- orthorhombic MgFeF₄ (magnesium iron fluoride) (Cmmm), (100) face, 13.3 Å film: DFT-LDA (remark: doubtful: it includes the strain energy of another functional's geometry) specific surface energy 0.70 J/m^2
- baddeleyite-type TiO₂ (P2₁/c), (100) face, 9.4 Å film: DFT (PBEsol) specific surface energy 1.21 J/m^2 [lab value: TiO2 (rutile, P42/mnm): mean surface energy = 2.2 J/m² (anhydrous surface)]
- monoclinic Ni-Sn compound Ni₃Sn₄ (C2/m), (001) face, 5.1 Å film: PW91 (remark: doubtful: it includes the strain energy of another functional's geometry) specific surface energy 0.98 J/m^2
- low cristobalite (SiO₂), (101) face, 8.0 Å film: r²SCAN+D4 (remark: doubtful: it includes the strain energy of another functional's geometry) specific surface energy 1.28 J/m^2 [lab value: SiO2 (phase not stated): mean surface energy = 0.307 J/m² (silica)]